LDA run on HfIrCo4 (space group No. 216) finished: net magnetic moment μ = 1.0 μB per atom
SOGGA run on CoCuPt8 (space group No. 65) finished: net magnetic moment μ = 0.3 μB per atom